Simulation summary

At the hybrid DFT (HSE06) level, Bi migration by the vacancy mechanism in 4H-SiC (P63mc) (path: the lowest for long-range travel within one plane, on Si's site, paired with a vacancy of Si, charge -2) (remark: a rival form or path lies close; not checked against measurements) shows a pressure derivative of the migration barrier, dE_m/dP of 7.5 Å^3.
According to DFT (PBEsol), migration of the W_{Al}–v_{Al} pair in Al (No. 225) (path: the lowest for long-range travel) (remark: this method missed its lab check) has a pressure derivative of the migration barrier, dE_m/dP of 3.2 Å^3, a biaxial strain sensitivity of the activation energy for migration, (111) plane, tension positive, signed minimum over orientations of -51 meV/%, a highest slope of migration energy vs. tensile biaxial strain in the (111) plane among hop orientations of 14 meV/%, a min. dE_m/dε over orientations (uniaxial stress ∥ [100], tensile ε > 0) of -84 meV/% and a (∂Em/∂ε)_max over orientations, uniaxial stress along [100], tension positive of 34 meV/%.